First-principles data

formula  space group  functional  remark  result
tetragonal Ni2PtFe  No. 119  MACE-MPA-0 (machine-learned potential)  -  C44 127.0 GPa; Poisson's ratio from the Hill-averaged bulk and shear moduli 0.304
tetragonal Ni2La2O5  No. 84  DFT-PBEsol  -  C44 52.02 GPa; Poisson's ratio from the Hill-averaged bulk and shear moduli 0.314; longitudinal wave velocity of the polycrystalline aggregate 5.801 km/s; transverse sound velocity vt of the polycrystalline aggregate 3.018 km/s; elastic-constant Debye temperature TD 429.7 K
trigonal Al2Ta5TiC4  No. 164  PET-MAD-S 1.6 (machine-learned potential)  -  C44 141.6 GPa; Poisson's ratio from the Hill-averaged bulk and shear moduli 0.215
trigonal BiBaLiCl6  No. 149  DFT-r2SCAN  -  C44 13.20 GPa; Poisson's ratio from the Hill-averaged bulk and shear moduli 0.343; longitudinal wave velocity of the polycrystalline aggregate 3.244 km/s; transverse sound velocity vt of the polycrystalline aggregate 1.587 km/s; elastic-constant Debye temperature TD 170.6 K
Ir2PdNi  R-3m  MACE-MPA-0 (machine-learned potential)  -  C44 98.43 GPa; Poisson's ratio from the Hill-averaged bulk and shear moduli 0.312; longitudinal wave velocity of the polycrystalline aggregate 5.215 km/s; transverse sound velocity vt of the polycrystalline aggregate 2.724 km/s; elastic-constant Debye temperature TD 378.3 K
Ta2MoCo  P4/mmm  MACE-MPA-0 (machine-learned potential)  -  C44 49.97 GPa; Poisson's ratio from the Hill-averaged bulk and shear moduli 0.340; longitudinal wave velocity of the polycrystalline aggregate 4.660 km/s; transverse sound velocity vt of the polycrystalline aggregate 2.297 km/s; elastic-constant Debye temperature TD 307.7 K
tetragonal Pt8Ir  No. 139  PET-MAD-S 1.6 (machine-learned potential)  -  C44 61.15 GPa; Poisson's ratio from the Hill-averaged bulk and shear moduli 0.395; longitudinal wave velocity of the polycrystalline aggregate 3.764 km/s; transverse sound velocity vt of the polycrystalline aggregate 1.567 km/s; elastic-constant Debye temperature TD 212.8 K
HgGe2S2  R-3m  PET-OMAD-S (machine-learned potential)  -  C44 5.89 GPa; Poisson's ratio from the Hill-averaged bulk and shear moduli 0.253
tetragonal Li2SeO4  No. 91  MACE-MPA-0+D3(BJ) (machine-learned potential)  -  C44 66.52 GPa; highest Γ-point phonon frequency of the simulation cell 730.1 cm-1; Poisson's ratio from the Hill-averaged bulk and shear moduli 0.281; longitudinal wave velocity of the polycrystalline aggregate 6.238 km/s; transverse sound velocity vt of the polycrystalline aggregate 3.440 km/s; elastic-constant Debye temperature TD 530.9 K
Ba4CaZn  P4/mmm  PET-OMat-S (machine-learned potential)  -  C44 8.26 GPa; Poisson's ratio from the Hill-averaged bulk and shear moduli 0.245; longitudinal wave velocity of the polycrystalline aggregate 2.349 km/s; transverse sound velocity vt of the polycrystalline aggregate 1.365 km/s; elastic-constant Debye temperature TD 122.1 K
PtAuBi2  R-3m  PET-OMAD-S (machine-learned potential)  doubtful: it relaxed to a cell whose proportions differ from the given one's by over 8%  C44 30.82 GPa; Poisson's ratio from the Hill-averaged bulk and shear moduli 0.419; longitudinal wave velocity of the polycrystalline aggregate 2.560 km/s; transverse sound velocity vt of the polycrystalline aggregate 0.956 km/s; elastic-constant Debye temperature TD 112.2 K
In2Ga2BAs5  I-4m2  PET-MAD-S 1.6+D3(BJ) (machine-learned potential)  -  C44 47.23 GPa; Poisson's ratio from the Hill-averaged bulk and shear moduli 0.275; empirically predicted hardness HV 5.699 GPa; longitudinal wave velocity of the polycrystalline aggregate 4.671 km/s; transverse sound velocity vt of the polycrystalline aggregate 2.603 km/s; elastic-constant Debye temperature TD 305.7 K